Formula, System, Functional, Remark, Transition level above valence band of amorphous InGaZnO4 (+4/+3) [eV]
V_O with added Se near the a-Al2O3/a-InGaZnO4 interface, 0.6 Å into the amorphous Al2O3 from interface 1, HISS, one site in one model; a metastable level in HSE06; the passivant doesn't stay bonded at the defect; includes a wider rearrangement of the stack; its depth differs with its charge; the same calculation in HSE06 missed its lab check, 2.71